Simulation summary

1. orthorhombic C1 Ho1 Mn2 Sb1 in Cmcm, No. 63: PBE volume per atom 16.2 A^3/atom